First-principles data

1. TiRuRhTl in F-43m, lattice parameters set to TiRuRhAl values: r²SCAN polycrystalline Poisson's ratio ν (Hill average) 0.354, aggregate compressional wave velocity V_P 6.216 km/s, polycrystalline transverse sound velocity 2.953 km/s, Debye temperature from elastic constants 411.7 K
2. In2Ge2S7 in Fd-3m, pressure: 8 GPa: r2SCANh (remark: doubtful: the run may have ended in a false, metastable or unconverged electronic or spin state) computed E_g 0.22 eV
3. Cs2NaCoC6N6 in Fm-3m, +2.4% biaxial strain in the (001) plane: HSE06 volumetric mass density 2.446 g/cm³, mean nearest-neighbour distance 1.628 angstrom, distance from cesium to the closest atom in its first coordination shell 3.913 angstrom, longest Cs–neighbour distance in the first coordination sphere 4.056 angstrom, relative change in the (001) interplanar spacing -0.824 %
4. CaZnSb2 in I4/mmm: HSE06 (remark: doubtful: it includes the strain energy of another functional's geometry) ΔE_f -0.57 eV per atom
5. 2H-LiTaS2 in P63/mmc, uniaxial strain ∥ [1-100]: -1%: PET-OMAD-S (machine-learned potential) E_strain 0.835 meV/atom, applied uniaxial stress (σ > 0 for tension) -1.705 GPa
6. YFe2C2 in I4/mmm: optPBE-vdW computed E_g 0.00 eV
7. ordered MgTe0.75S0.25 in Amm2: MACE-MPA-0 (machine-learned potential) average volume per atom 32.5 Å³ per atom
8. BiGaSe2Te in R3m, pressure: 8 GPa: r2SCAN+D3(BJ) unit-cell parameter a 3.861 angstrom, lattice constant c 54.25 angstrom, volumetric mass density 8.025 g/cm³, mean nearest-neighbour distance 2.741 angstrom, ⟨d⟩ from the Bi site to its 6 NNs 2.911 angstrom
9. Ti2ScN in P63/mmc: GGA-PBEsol average volume per atom 14.6 Å³ per atom
10. IrNi2Cu2 in Imm2: SCAN+rVV10 density of electronic states g(E) within roughly 0.2 eV on either side of the Fermi level 0.950 states/eV per atom, spin polarization ratio near the Fermi energy -24.06 %, maximum atom-resolved spin moment 0.620 μB
11. Mg2CdZnS4 in P3m1, ordered, space group P3m1, 20% unlike pairs: r2SCANh computed E_g 3.08 eV
12. C4H7I2NTe2 in Cc: MS1 computed E_g 2.25 eV
13. IrPt in R-3m: r²SCAN density of electronic states g(E) within roughly 0.2 eV on either side of the Fermi level 1.261 states/eV per atom, ⟨v_F⟩ 5.032 10⁵ m/s, polycrystalline shear modulus in the Voigt-Reuss-Hill approximation 137.0 GPa, Hill-averaged Young's modulus 360.4 GPa, energy relative to the I41/amd phase 18.30 meV/atom, polycrystalline Poisson's ratio ν (Hill average) 0.315
14. Mg3La2LuN3O3 in C2/m: GGA-PBEsol average volume per atom 14.1 Å³ per atom
15. Zr2MoSi2 in C2/m: MACE-MPA-0 (machine-learned potential) (remark: without LO-TO splitting) maximum zone-center phonon frequency (no LO-TO splitting) 472 cm⁻¹
16. Mn2C in P63/mmc: HSE06 density of electronic states g(E) within roughly 0.2 eV on either side of the Fermi level 0.379 states/eV per atom, polycrystalline shear modulus in the Voigt-Reuss-Hill approximation 259.1 GPa, Hill-averaged Young's modulus 629.7 GPa, elastic stiffness coefficient c11 674.1 GPa, elastic stiffness coefficient c12 206.7 GPa, elastic stiffness coefficient c13 175.6 GPa
17. Ti2ZnRh5 in I4/mmm: PET-OMAD-S (machine-learned potential) (remark: without LO-TO splitting) maximum zone-center phonon frequency (no LO-TO splitting) 255 cm⁻¹
18. PtPdFe3 in I4mm: MACE-MPA-0 (machine-learned potential) polycrystalline shear modulus in the Voigt-Reuss-Hill approximation 54.91 GPa, Hill-averaged Young's modulus 148.7 GPa, polycrystalline Poisson's ratio ν (Hill average) 0.354, aggregate compressional wave velocity V_P 4.611 km/s, polycrystalline transverse sound velocity 2.192 km/s, Debye temperature from elastic constants 307.3 K
19. Pt4Ni3 in R3, moments aligned ferromagnetically: rVV10 average volume per atom 14.2 Å³ per atom
20. GaAl3P2Sb2 in Amm2: PET-MAD-S 1.6 (machine-learned potential) B_0 63 GPa
21. Ag5F4I in I4/m, +2.25% biaxial strain in the (001) plane, other dimensions held: HSE06 computed E_g 1.76 eV
22. Cd3Be5S4Se4 in P3m1: rVV10 conduction-band effective mass 0.20 m_e
23. TeI4 in I41/amd, +0.75% uniaxial strain along [001]: rev-vdW-DF2 conduction-band effective mass 1.06 m_e
24. Al5Ga3P6Sb2 in Cm: HSE06 (remark: doubtful: it includes the strain energy of another functional's geometry) ΔE_f -0.48 eV per atom
25. In4AlP4As in R3m, -1% biaxial strain in the (11-20) plane: r²SCAN average volume per atom 24.8 Å³ per atom
26. Co4Ni in Immm, (100)-plane biaxial strain: +2%: PET-OMat-S (machine-learned potential) average volume per atom 11.1 Å³ per atom
27. KNbO3 in Pm-3m, +1% uniaxial strain along [001]: HSE06 computed direct band gap 3.531 eV, median optical transition energy E_med 7.192 eV, E_strain 1.404 meV/atom, applied uniaxial stress (σ > 0 for tension) 3.876 GPa
28. Sc4SiGeS2 in P2/m: optB88-vdW (remark: doubtful: it includes the strain energy of another functional's geometry) ΔE_f -1.45 eV per atom
29. TiIrCoCu in F-43m: vdW-DF-cx average volume per atom 12.8 Å³ per atom
30. Sr5TaSb3O15 in P3m1: mBJ computed E_g 2.54 eV
31. CaIr2Pb7 in I4/mmm: HSE06 density of electronic states g(E) within roughly 0.2 eV on either side of the Fermi level 0.426 states/eV per atom
32. Ru4CoIr7 in C2, -1.2% uniaxial strain along [010]: r2SCAN+rVV10+SOC density of electronic states g(E) within roughly 0.4 eV on either side of the Fermi level 0.940 states/eV per atom